An In atom (bonded to 5 O; 3.95 Å from the defect) at an O vacancy (charge +2; the missing O was bonded to 3 In and 1 Zn; nearest metals In at 2.0 Å, Zn at 2.2 Å, In at 2.2 Å, In at 2.9 Å and Zn at 3.1 Å) in amorphous In-Ga-Zn-O (In:Ga:Zn = 10:1:1) was studied in r²SCAN (remark: not checked against measurements; a learned potential made the glass; includes a lasting rearrangement of the glass; without the cell's charged background, about 0.2 eV higher per unit of positive charge; with the core hole its sign may differ), where its initial-state contribution to the In 1s binding energy shift from the average over In atoms in the defect-free film equals 0.19 eV and its In 1s binding energy shift in the initial-state approximation, relative to the same atom without the defect equals 0.04 eV.
Within r²SCAN, an In atom (bonded to 6 O; 3.70 Å from the defect) at an O vacancy (charge +2; the missing O was bonded to 2 Ga and 2 Zn; nearest metals Ga at 2.1 Å, Zn at 2.2 Å, Zn at 2.4 Å, Ga at 2.4 Å and Zn at 3.2 Å) in amorphous In-Ga-Zn-O (In:Ga:Zn = 2:1:3) (remark: not checked against measurements; a learned potential made the glass; without the cell's charged background, about 0.2 eV higher per unit of positive charge; with the core hole its sign may differ) is found to have an initial-state contribution to the In 1s binding energy shift from the average over In atoms in the defect-free film of 0.27 eV and an In 1s binding energy shift in the initial-state approximation, relative to the same atom without the defect of 0.04 eV.
An In atom (with a share of the trapped electrons; neighbours O at 2.13, 2.23, 2.25 and 2.27 Å; nearest metal Zn at 2.78 Å; 1.54 Å from the defect) at an O vacancy with one H 2.2 Å away (charge -1; as H on metal; the missing O was bonded to 2 In and 2 Ga; the metals nearest to the vacant site are In at 1.5 Å, Zn at 1.7 Å, In at 2.3 Å, Ga at 2.8 Å and Ga at 3.7 Å) in amorphous In-Ga-Zn-O (In:Ga:Zn = 4:2:3) was studied in r²SCAN (remark: not checked against measurements; a learned potential made the glass; metals trap two of the electrons, and in HSE06 such forms are almost never as stable as charge +1; without the cell's charged background, about 0.2 eV higher per unit of positive charge; with the core hole its sign may differ), where its initial-state contribution to the In 1s binding energy shift from the average over In atoms in the defect-free film equals 0.60 eV and its In 1s binding energy shift in the initial-state approximation, relative to the same atom without the defect equals 0.59 eV.
Within r²SCAN, an In atom (bonded to 6 O; to 5 O without the defect; 3.51 Å from the defect) at an O vacancy holding one H (charge +1; as H on metal; the missing O was bonded to 3 In; nearest metals In at 2.1 Å, In at 2.2 Å, In at 2.3 Å, In at 3.1 Å and In at 3.2 Å) in In2O3 with an amorphous structure (remark: not checked against measurements; a learned potential made the glass; without the cell's charged background, about 0.2 eV higher per unit of positive charge; with the core hole its sign may differ) is found to have an initial-state contribution to the In 1s binding energy shift from the average over In atoms in the defect-free film of -0.51 eV and an In 1s binding energy shift in the initial-state approximation, relative to the same atom without the defect of -0.26 eV.
Within r²SCAN, an In atom (bonded to 6 O; 3.82 Å from the defect) at an O vacancy holding one H (charge -1; as H on metal; the missing O was bonded to 3 In; nearest metals In at 1.9 Å, In at 2.0 Å, In at 2.7 Å, Zn at 3.0 Å and Zn at 3.1 Å) in amorphous In-Zn oxide (In:Zn = 2:1) (remark: not checked against measurements; a learned potential made the glass; it may ionize in a larger cell; metals trap two of the electrons, and in HSE06 such forms are almost never as stable as charge +1; without the cell's charged background, about 0.2 eV higher per unit of positive charge; with the core hole its sign may differ) is found to have an initial-state contribution to the In 1s binding energy shift from the average over In atoms in the defect-free film of 0.22 eV and an In 1s binding energy shift in the initial-state approximation, relative to the same atom without the defect of 0.05 eV.
An In atom (bonded to 5 O; to 6 O without the defect; 3.15 Å from the defect) at interstitial H (charge +1; as a hydroxyl; nearest metals Ga at 2.4 Å, Ga at 2.4 Å, Zn at 2.4 Å, Ga at 2.8 Å and Zn at 3.1 Å) in amorphous In-Ga-Zn-O (In:Ga:Zn = 1:4:1) was studied in r²SCAN (remark: not checked against measurements; a learned potential made the glass; without the cell's charged background, about 0.2 eV higher per unit of positive charge; with the core hole its sign may differ), where its initial-state contribution to the In 1s binding energy shift from the average over In atoms in the defect-free film equals 0.60 eV and its In 1s binding energy shift in the initial-state approximation, relative to the same atom without the defect equals 0.31 eV.
Within r²SCAN, an In atom (bonded to 5 O; 2.80 Å from the defect) at interstitial H (charge -1; as a hydroxyl; nearest metals In at 2.6 Å, In at 2.8 Å, In at 2.8 Å, In at 2.8 Å and In at 2.8 Å) in a-InZnO (In:Zn = 5:1) (remark: not checked against measurements; a learned potential made the glass; it may ionize in a larger cell; metals trap two of the electrons, and in HSE06 such forms are almost never as stable as charge +1; includes a lasting rearrangement of the glass; without the cell's charged background, about 0.2 eV higher per unit of positive charge; with the core hole its sign may differ) is found to have an initial-state contribution to the In 1s binding energy shift from the average over In atoms in the defect-free film of -0.04 eV and an In 1s binding energy shift in the initial-state approximation, relative to the same atom without the defect of 0.08 eV.
Within r²SCAN, an In atom (bonded to 6 O; to 5 O without the defect; 2.52 Å from the defect) at interstitial H (charge +1; as a hydroxyl; nearest metals In at 2.5 Å, Zn at 2.5 Å, Zn at 2.8 Å, In at 2.9 Å and In at 3.0 Å) in amorphous In-Ga-Zn-O (In:Ga:Zn = 3:2:1) (remark: not checked against measurements; a learned potential made the glass; without the cell's charged background, about 0.2 eV higher per unit of positive charge; with the core hole its sign may differ) is found to have an initial-state contribution to the In 1s binding energy shift from the average over In atoms in the defect-free film of 0.58 eV and an In 1s binding energy shift in the initial-state approximation, relative to the same atom without the defect of -0.01 eV.
An In atom (bonded to 6 O; 3.91 Å from the defect) at an O vacancy holding two H (charge 0; as two H on metals; the missing O was bonded to 2 In and 1 Ga; nearest metals Ga at 1.9 Å, In at 2.0 Å, In at 2.1 Å, In at 3.4 Å and In at 3.8 Å) in a-InGaO (In:Ga = 2:1) was studied in r²SCAN (remark: not checked against measurements; a learned potential made the glass; the structure isn't a minimum in HSE06; includes a lasting rearrangement of the glass; with the core hole its sign may differ), where its initial-state contribution to the In 1s binding energy shift from the average over In atoms in the defect-free film equals -0.20 eV and its In 1s binding energy shift in the initial-state approximation, relative to the same atom without the defect equals -0.21 eV.
Within r²SCAN, an In atom (bonded to 5 O; 3.87 Å from the defect) at an O vacancy holding one H (charge -1; as H on metal; the missing O was bonded to 1 In, 1 Ga and 1 Zn; nearest metals Zn at 1.7 Å, In at 2.0 Å, Ga at 2.6 Å, Ga at 3.4 Å and Ga at 3.6 Å) in a-InGaZnO4 obtained at a quenching rate of 3 K ps⁻¹ (remark: not checked against measurements; a learned potential made the glass; metals trap two of the electrons, and in HSE06 such forms are almost never as stable as charge +1; without the cell's charged background, about 0.2 eV higher per unit of positive charge; with the core hole its sign may differ) is found to have an initial-state contribution to the In 1s binding energy shift from the average over In atoms in the defect-free film of 0.09 eV and an In 1s binding energy shift in the initial-state approximation, relative to the same atom without the defect of 0.09 eV.
An In atom (bonded to 6 O; 3.81 Å from the defect) at interstitial H (charge +1; as a hydroxyl; nearest metals In at 2.6 Å, In at 2.7 Å, In at 2.7 Å, In at 3.0 Å and In at 3.1 Å) in amorphous In-Ga-Zn-O (In:Ga:Zn = 4:1:1) was studied in r²SCAN (remark: not checked against measurements; a learned potential made the glass; without the cell's charged background, about 0.2 eV higher per unit of positive charge; with the core hole its sign may differ), where its initial-state contribution to the In 1s binding energy shift from the average over In atoms in the defect-free film equals -0.16 eV and its In 1s binding energy shift in the initial-state approximation, relative to the same atom without the defect equals 0.15 eV.
Within r²SCAN, an In atom (bonded to 6 O; 3.49 Å from the defect) at an O vacancy with one H 3.2 Å away (charge -1; as H on metal; the missing O was bonded to 1 In, 1 Ga and 2 Zn; the metals nearest to the vacant site are Ga at 1.5 Å, In at 1.9 Å, Zn at 2.2 Å, In at 3.0 Å and In at 3.6 Å) in amorphous In-Ga-Zn-O (In:Ga:Zn = 2:1:2) (remark: not checked against measurements; a learned potential made the glass; metals trap two of the electrons, and in HSE06 such forms are almost never as stable as charge +1; without the cell's charged background, about 0.2 eV higher per unit of positive charge; with the core hole its sign may differ) is found to have an initial-state contribution to the In 1s binding energy shift from the average over In atoms in the defect-free film of -0.27 eV and an In 1s binding energy shift in the initial-state approximation, relative to the same atom without the defect of -0.24 eV.
Within r²SCAN, an In atom (neighbours O at 2.12, 2.12, 2.18, 2.19, 2.22 and 2.23 Å; nearest metal Ga at 3.14 Å; 2.6 Å from the defect) at interstitial H (charge +1; as a hydroxyl; nearest metals Ga at 2.5 Å, In at 2.6 Å, In at 2.8 Å, In at 2.8 Å and In at 3.1 Å) in amorphous In-Ga-Zn-O (In:Ga:Zn = 2:3:1) (remark: not checked against measurements; a learned potential made the glass; without the cell's charged background, about 0.2 eV higher per unit of positive charge; with the core hole its sign may differ) is found to have an initial-state contribution to the In 1s binding energy shift from the average over In atoms in the defect-free film of 0.04 eV and an In 1s binding energy shift in the initial-state approximation, relative to the same atom without the defect of 0.34 eV.
An In atom (bonded to 6 O; 3.50 Å from the defect) at an O vacancy holding two H (charge +2; as one H on metal and a hydroxyl; the missing O was bonded to 2 In and 2 Ga; nearest metals Ga at 1.8 Å, In at 2.4 Å, Ga at 2.4 Å, In at 2.4 Å and Ga at 3.4 Å) in a-InGaO (In:Ga = 3:1) was studied in r²SCAN (remark: not checked against measurements; a learned potential made the glass; without the cell's charged background, about 0.2 eV higher per unit of positive charge; with the core hole its sign may differ), where its initial-state contribution to the In 1s binding energy shift from the average over In atoms in the defect-free film equals -0.44 eV and its In 1s binding energy shift in the initial-state approximation, relative to the same atom without the defect equals -0.05 eV.
Within r²SCAN, an In atom (bonded to 5 O; 2.95 Å from the defect) at interstitial H (charge +1; as a hydroxyl; nearest metals Zn at 2.4 Å, Ga at 2.5 Å, In at 2.7 Å, In at 2.7 Å and In at 3.0 Å) in amorphous In-Ga-Zn oxide (In:Ga:Zn = 5:1:6) (remark: not checked against measurements; a learned potential made the glass; includes a lasting rearrangement of the glass; without the cell's charged background, about 0.2 eV higher per unit of positive charge; with the core hole its sign may differ) is found to have an initial-state contribution to the In 1s binding energy shift from the average over In atoms in the defect-free film of -0.18 eV and an In 1s binding energy shift in the initial-state approximation, relative to the same atom without the defect of 0.13 eV.
An In atom (bonded to 5 O; to 6 O without the defect; 2.85 Å from the defect) at an O vacancy holding two H (charge 0; as two H on metals; the missing O was bonded to 3 In and 1 Zn; nearest metals Zn at 1.9 Å, In at 2.1 Å, In at 2.2 Å, In at 2.8 Å and In at 3.0 Å) in a-InZnO (In:Zn = 1:1) was studied in r²SCAN (remark: not checked against measurements; a learned potential made the glass; with the core hole its sign may differ), where its initial-state contribution to the In 1s binding energy shift from the average over In atoms in the defect-free film equals 0.29 eV and its In 1s binding energy shift in the initial-state approximation, relative to the same atom without the defect equals 0.16 eV.